Computed values

amorphous ternary oxide containing indium and zinc in a mole ratio of 1 to 2, O atom (bonded to 3 In and 1 Zn; 3.31 Å from the defect) at interstitial H (charge -1; as H on metal; nearest metals In at 1.9 Å, In at 2.0 Å, Zn at 2.8 Å, In at 2.9 Å and Zn at 3.1 Å) | DFT-r2SCAN (remark: not checked against measurements; a learned potential made the glass; usually not the lowest form at this charge; without the cell's charged background, about 0.2 eV higher per unit of positive charge; with the core hole its sign may differ) | initial-state O 1s core-level binding energy shift relative to the O average in the defect-free film 0.35 eV | initial-state oxygen 1s core-electron binding energy minus that of the same atom without the defect 0.05 eV
the aqueous cleavage of the Si-O bond of SiH2(OSiH3)-OSiH3 (a cluster model of hydrogen silsesquioxane) by F⁻, 3 further explicit waters, etchant at 1 mol/L, associative path | r²SCAN-D4/SMD//B3LYP-D4 (remark: this method missed its lab check; rough, as its top isn't a saddle) | Gibbs free energy barrier at 25 °C (largest rise from the reactants or any preceding minimum) 60.6 kJ mol⁻¹ | decadic logarithm of the Eyring–Polanyi rate per bond in s⁻¹ at 25 °C with etchant at 1 mol dm⁻³ 2.2